Computed values

The (010) surface of TaNb2WO8 [Cmm2] (10.5 Å film) was studied in SevenNet-0 (machine-learned potential), where its surface energy equals 0.91 J/m².
The (110) face of chalcopyrite AISe [I-42d, no. 122] (d_slab = 6.4 Å) was studied in r²SCAN+D3(BJ)-ATM, where its surface energy equals 0.44 J/m².
The (10-10) face of molybdenum mononitride [P6_3/mmc, no. 194] (d_slab = 4.9 Å) was studied in DFT-r2SCAN (remark: doubtful: it includes the strain energy of another functional's geometry), where its surface energy equals 2.09 J/m².
Within PET-OMat-S (machine-learned potential), the (11-20) face of LiCuHBr [R3m, no. 160] (d_slab = 5.6 Å) is found to have a surface energy of 0.10 J/m².
Within PET-MAD-S 1.6 (machine-learned potential), the (110) face of divanadium nitride [I4_1/amd, no. 141] (d_slab = 4.2 Å) is found to have a surface energy of 3.10 J/m².
The (0001) face of omega-phase hafnium metal (d_slab = 16.2 Å) was studied in MACE-MPA-0 (machine-learned potential), where its surface energy equals 1.87 J/m².
Within DFT-PBE, the (100) face of LaIrSi3 [I4mm, no. 107] (d_slab = 4.3 Å) (remark: doubtful: it includes the strain energy of another functional's geometry) is found to have a surface energy of 1.36 J/m².
Within PET-OMat-S (machine-learned potential), the (001) surface of NaMgF3 [Pnma] (8.0 Å film) is found to have a surface energy of 0.63 J/m².